compound, space group, case, functional, remark, result
GaN, F-43m, "in shear on (111) along [11-2], other stresses relaxed", r²SCAN, -, ρv² of the slowest elastic wave under 42% shear strain 20.3 GPa
the aqueous cleavage of the Si-N bond of SiF3-N(SiH3)2 (a cluster model of silicon nitride) by F⁻ with NH4⁺, -, "3 further explicit waters, etchant at 1 mol/L, its parts already together, associative path", LC-ωPBE-D3(BJ)/SMD//B3LYP-D4, this method missed its lab check; the change with temperature is unreliable; ωB97M-V's Si-N barriers are far below those from measured etch rates, per-bond log10 TST rate (rate in s⁻¹) for 1 M preassociated etchant at T = 80 °C 7.1
gaseous RhBr3, -, name: rhodium tribromide, binary-encounter-Bethe (BEB) theory on Hartree-Fock orbitals with an ωB97M-V threshold, not checked against measurements; a ground state's spin is unsure, "electron-impact ionization rate constant (Maxwellian EEDF, Te = 2 eV) 5.5e-16 m³/s; electron-impact ionization rate constant (Maxwellian EEDF, Te = 3 eV) 4.4e-15 m³/s"
substitutional H on an O site in amorphous indium tantalum oxide (In/Ta = 5/1), -, -, HISS, a learned potential made the glass; not checked against measurements; leaves out levels buried in the valence band, "std. dev. over sites of the occupied defect KS level, charge -1 0.25 eV"